DFT results

VO⁺ + OH + 2e⁻ channel in electron ionization of gas-phase VO(OH) by CCSD(T)//ωB97X-D3(BJ) (remark: not checked against measurements; some of this molecule's thresholds have a large triples correction) → thermochemical onset at 0 K 11.83 eV
the gas-phase dissociative ionization e⁻ + Si(NEtMe)(OMe)3 → Si(NEtMe)(OMe)2⁺ + OCH3 + 2 e⁻ by PBE0-D3(BJ)//ωB97X-D3(BJ) (remark: not checked against measurements) → thermochemical onset at 0 K 10.60 eV
electron ionization of gaseous P(SiH3)3 with neutral loss of P(SiH3)2 to leave SiH3⁺ and 2 free electrons by ωB97M-V//ωB97X-D3(BJ) (remark: not checked against measurements) → thermochemical onset at 0 K 11.16 eV
gas-phase dissociative electron attachment e⁻ + GaMeEt → GaEt + CH3⁻ by r²SCAN-D4//ωB97X-D3(BJ) (remark: not checked against measurements) → thermochemical onset at 0 K 1.62 eV
gas-phase dissociative electron attachment e⁻ + TiCp2Me2 → TiCpMe2 + Cp⁻ by r²SCAN-D4//ωB97X-D3(BJ) (remark: not checked against measurements) → thermochemical onset at 0 K 1.50 eV
gas-phase dissociative ionization e⁻ + Ti(NH2)(NMe2) → Ti(NMe2)⁺ + NH2 + 2 e⁻ by r²SCAN-D4//ωB97X-D3(BJ) (remark: not checked against measurements; a structure keeps a stray imaginary mode) → thermochemical onset at 0 K 9.87 eV
gas-phase dissociative ionization e⁻ + c-C4H7F → C4H7 (SMILES [CH]1CCC1) + F⁺ + 2 e⁻, parent molecule: fluorocyclobutane by CCSD(T)//ωB97X-D3(BJ) → thermochemical onset at 0 K 22.29 eV
SiCl2(NH2)⁺ formation from gas-phase SiCl3(NH2) (e⁻ + SiCl3(NH2) → SiCl2(NH2)⁺ + Cl + 2e⁻) by B2GP-PLYP-D3(BJ)//ωB97X-D3(BJ) (remark: not checked against measurements) → thermochemical onset at 0 K 11.64 eV
gas-phase dissociative ionization e⁻ + Al(Me-amd) → Al + Me-amd⁺ (rearranged) + 2 e⁻, Me-amd: N,N'-dimethylacetamidinato by B2GP-PLYP-D3(BJ)//ωB97X-D3(BJ) (remark: not checked against measurements) → thermochemical onset at 0 K 12.54 eV
gas-phase dissociative electron attachment e⁻ + ZnEt(NEtMe) → Zn(NEtMe) + C2H5⁻ by ωB97M-V//ωB97X-D3(BJ) (remark: not checked against measurements) → thermochemical onset at 0 K 3.26 eV
electron-attachment-induced fragmentation of gaseous Zn(NiPr2) into NiPr2⁻ and a neutral zinc atom by r²SCAN-D4//ωB97X-D3(BJ) (remark: not checked against measurements) → thermochemical onset at 0 K -0.10 eV
the gas-phase dissociative ionization e⁻ + ZrCp2Cl → ZrCpCl + Cp⁺ + 2 e⁻ by r²SCAN-D4//ωB97X-D3(BJ) (remark: not checked against measurements) → thermochemical onset at 0 K 12.48 eV
gas-phase dissociative electron attachment e⁻ + AlCl(SMe) → Al(SMe)⁻ + Cl by r²SCAN-D4//ωB97X-D3(BJ) (remark: not checked against measurements) → thermochemical onset at 0 K 3.10 eV
Ge(SH)2⁺ + SH + 2e⁻ channel in electron ionization of gas-phase Ge(SH)3 by PBE0-D3(BJ)//ωB97X-D3(BJ) (remark: not checked against measurements) → thermochemical onset at 0 K 10.31 eV
gas-phase reaction e + WF2Cl → WFCl + F⁺ + 2e by r²SCAN-D4//ωB97X-D3(BJ) (remark: not checked against measurements; a ground state's spin is unsure) → thermochemical onset at 0 K 23.52 eV
electron ionization of gaseous AlCl2(OH2) with neutral loss of AlCl2 to leave H2O⁺ and 2 free electrons by PBE0-D3(BJ)//ωB97X-D3(BJ) (remark: not checked against measurements) → thermochemical onset at 0 K 13.22 eV
the gas-phase dissociative ionization e⁻ + CH2NMe2 → MeN=CH2⁺ + CH3 + 2 e⁻, parent molecule: dimethylaminomethyl radical by B2GP-PLYP-D3(BJ)//ωB97X-D3(BJ) (remark: not checked against measurements) → thermochemical onset at 0 K 9.80 eV
W(CO)4(OH2)⁺ + CO + 2e⁻ channel in electron ionization of gas-phase W(CO)5(OH2) by ωB97M-V//ωB97X-D3(BJ) (remark: not checked against measurements; far from the other functionals) → thermochemical onset at 0 K 8.70 eV
electron-attachment-induced fragmentation of gaseous Ir(PF3) into PF3⁻ and a neutral iridium atom by r²SCAN-D4//ωB97X-D3(BJ) (remark: not checked against measurements; includes a large, rough spin-orbit shift) → thermochemical onset at 0 K 3.00 eV
gas-phase dissociative electron attachment e⁻ + Nb(NtBu)F2 → Nb(NtBu)F + F⁻ by ωB97M-V//ωB97X-D3(BJ) (remark: not checked against measurements) → thermochemical onset at 0 K 3.12 eV
the gas-phase dissociative electron attachment e⁻ + InMe(vinyl) → In(vinyl) + CH3⁻ by r²SCAN-D4//ωB97X-D3(BJ) (remark: not checked against measurements) → thermochemical onset at 0 K 1.17 eV
electron ionization of gaseous CF3CH2OH with neutral loss of CF3CH2 to leave OH⁺ and 2 free electrons, parent molecule: 2,2,2-trifluoroethanol by CCSD(T)//ωB97X-D3(BJ) → thermochemical onset at 0 K 16.94 eV
Ti(SiCl3)Cl2⁺ formation from gas-phase Ti(SiCl3)Cl3 (e⁻ + Ti(SiCl3)Cl3 → Ti(SiCl3)Cl2⁺ + Cl + 2e⁻) by ωB97M-V//ωB97X-D3(BJ) (remark: not checked against measurements; a ground state's spin is unsure) → thermochemical onset at 0 K 11.63 eV
electron ionization of gaseous Rh(CO)3(NO) with neutral loss of Rh(CO)2(NO) to leave CO⁺ and 2 free electrons by ωB97M-V//ωB97X-D3(BJ) (remark: not checked against measurements) → thermochemical onset at 0 K 15.02 eV